hydroxylated m-HfO₂(-111) with 2.3 terminal OH, 2.3 bridging OH and 2.3 H₂O per nm², surface Hf atom (bonded to 6 O, and to N of the adsorbate; 1.9 Å below the adsorbate-free surface's top heavy atom) beside the adsorbed product of the step O-H* + Zr(NMe2)4 → O-Zr(NMe2)3* + HNMe2, at a coverage of 0.76/nm²
functional: HSE06 ΔSCF on r2SCAN+rVV10 geometries
remark: its lab check passed, but had no case like this; the product may have lower forms; less sure for a transition metal in a compound
core-level Hf 4f7/2 binding-energy shift (relative to the substrate's own line): 0.31 eV